Simulation summary

Task: estimate the optB88-vdW//rev-vdW-DF2 result for the reaction Al(N(CH3)2)3I* → Al(N(CH3)2)3* + I* on Al/Sc-terminated Al3Sc(111) (remark: the same calculation in rev-vdW-DF2 missed its lab check).
Answer: forward barrier Ea,fwd, referenced to the adsorbed reactant 0.41 eV

Task: estimate the r2SCAN+rVV10//rev-vdW-DF2 result for the reaction cyclo[C(CF3)CHC(CF3)OSiO]* → SiOC(CF3)(CHC(CF3)(O))* on Rh(111) (remark: the same calculation in rev-vdW-DF2 missed its lab check; the slab's lower magnetic state isn't used).
Answer: forward barrier Ea,fwd, referenced to the adsorbed reactant 0.18 eV